DFT results

trigonal MgGa2As2S4 (P-3m1, No. 164) / optB86b-vdW / enthalpy of formation -0.73 eV/atom
monoclinic Na2MgSiS4 (Pc, No. 7) / r2SCAN / enthalpy of formation -1.29 eV/atom
PbIF (P4/nmm) / rev-vdW-DF2 / enthalpy of formation -1.55 eV/atom
rhombohedral Ca2Ag2I (R-3m, No. 166) / r²SCAN+rVV10 / enthalpy of formation -0.66 eV/atom
orthorhombic Cs2Te2 (Pbam, No. 55) / r²SCAN+rVV10 / enthalpy of formation -1.10 eV/atom
trigonal Ba2CaSb2 (P-3m1, No. 164) / r²SCAN+rVV10 / enthalpy of formation -1.17 eV/atom
tetragonal MgGeN2 (magnesium germanium nitride) (I-42d, No. 122) / r2SCAN / enthalpy of formation -0.67 eV/atom
BiSbS3 (R3m) / r2SCAN / enthalpy of formation -0.31 eV/atom
tetragonal CaPb4O5 (I4/m, No. 87) / r2SCAN / enthalpy of formation -1.55 eV/atom
tetragonal NaSrSbI2 (P4/nmm, No. 129) / r²SCAN+rVV10 / enthalpy of formation -1.43 eV/atom
triclinic PbNiF8 (P-1, No. 2) / r²SCAN+rVV10 / enthalpy of formation -1.85 eV/atom
CsLaNb2O7 (Pmc21) / r2SCAN / enthalpy of formation -3.11 eV/atom
tetragonal MnAsO4 (manganese(III) arsenate) (I41md, No. 109) / r²SCAN+rVV10 / enthalpy of formation -1.65 eV/atom
orthorhombic BaAuGe (Fmm2, No. 42) / r2SCAN / enthalpy of formation -0.74 eV/atom
Sc2RhBr2 (P-3m1) / r²SCAN+rVV10 / enthalpy of formation -1.33 eV/atom
rhombohedral RbSbB6O12 (R-3c, No. 167) / r²SCAN+rVV10 / enthalpy of formation -2.43 eV/atom
tetragonal Mg2ThSiN4 (I-42m, No. 121) / r2SCAN / enthalpy of formation -1.30 eV/atom
T2 phase W5SiB2 / r2SCAN / enthalpy of formation -0.27 eV/atom
tetragonal NaLi(BF4)2 (P-4, No. 81) / r²SCAN+rVV10 / enthalpy of formation -3.14 eV/atom
cubic MgTiRhGa (F-43m, No. 216) / r²SCAN+rVV10 / enthalpy of formation -0.56 eV/atom
tetragonal ScMgRhPt (P42/mmc, No. 131) / r2SCAN / enthalpy of formation -1.01 eV/atom
monoclinic Nd2Ti2O5Se2 (C2/m, No. 12) / r2SCAN / enthalpy of formation -3.00 eV/atom
rhombohedral Sc4B3C (R-3m, No. 166) / r2SCAN / enthalpy of formation -0.69 eV/atom
Ta2Ga6SnC (R-3m) / PBEsol / enthalpy of formation -0.17 eV/atom
tetragonal ZrBeB (I41md, No. 109) / r2SCAN / enthalpy of formation -0.62 eV/atom
orthorhombic ThIrTe (Imm2, No. 44) / r2SCAN / enthalpy of formation -0.96 eV/atom
monoclinic K3Na3As2 (P21/m, No. 11) / r²SCAN+rVV10 / enthalpy of formation -0.51 eV/atom
rhombohedral Li3Al2Nb3O12 (R3, No. 146) / r2SCAN / enthalpy of formation -2.88 eV/atom
orthorhombic RbCa(N3)2Br (Cmmm, No. 65) / r2SCAN / enthalpy of formation -0.52 eV/atom
orthorhombic ScPtZn (Cmcm, No. 63) / r2SCAN / enthalpy of formation -1.01 eV/atom
tetragonal AgFe2GaTe4 (I-42m, No. 121) / r²SCAN+rVV10 / enthalpy of formation -0.12 eV/atom
monoclinic Sr2GeSe4 (P21, No. 4) / r²SCAN+rVV10 / enthalpy of formation -1.51 eV/atom